Within DFT-r2SCAN, A15 Ta3Sb is found to have a weighted surface energy of the Wulff shape of 2.09 J/m^2, a flatness of the crystal's equilibrium form of 1, an elongation of the equilibrium crystal habit of 1, an equilibrium morphology sphericity of 0.98 and an energy of formation of a 5 nm nanocrystal of 0.129 eV atom⁻¹.
W3MoS8 (tungsten molybdenum sulfide) (P-6m2, no. 187) was studied in r2SCAN+D4, where its K0 equals 57 GPa.
Within DFT-r2SCAN, intermetallic TaRu2 (P-3m1, no. 164) is found to have an enthalpy of formation of 0.1 eV atom⁻¹.
Cs2K2Ge2Ta2Si2O15 (C2, no. 5) was studied in DFT-r2SCAN, where its theoretical density equals 4.62 g cm⁻³ and its cohesive energy equals 5.72 eV atom⁻¹.
Within r2SCAN+rVV10, He_i in Nb3S4 (niobium sulfide) (P-1, no. 2) is found to have a binding energy of a single interstitial He atom of -0.93 eV, a volume change on inserting one He atom of 5.5 Å3 and a M_tot(host cell + one He atom) − M_tot(host cell) of 0.03 μB.
Zn4(NH2)(OH)2F5 (Pm, no. 6) was studied in DFT-HSE06, where its V/N equals 11 A^3/atom.
Within DFT-r2SCAN, intermetallic BaAl2Sn2 (Pnma, no. 62) is found to have an enthalpy of formation of -0.4 eV atom⁻¹.
Within PBE0, Li5AuO4 (lithium gold oxide) (C2/m, no. 12) is found to have a V/N of 10 A^3/atom.